First-principles data

| crystal | symmetry | system | functional | remark | surface formation energy [J/m^2] |
|---|---|---|---|---|---|
| (001)-oriented Cr2VTe4 surface | C2/m | 18.4 Å thick film | PET-OMat-S (machine-learned potential) | - | 0.79 |
| (010)-oriented ordered Hf0.5Zr0.5O2 surface | P21/m | 3.6 Å thick film | DFT-LDA | doubtful: it includes the strain energy of another functional's geometry | 1.30 |
| L12 Au3Ni | Pm-3m | (111) surface, 9.2 Å film | EAM (force field) | - | 1.04 |
| (010)-oriented Sc2S3 surface | C2/m | 5.5 Å thick film | vdW-DF-cx | doubtful: it includes the strain energy of another functional's geometry | 0.83 |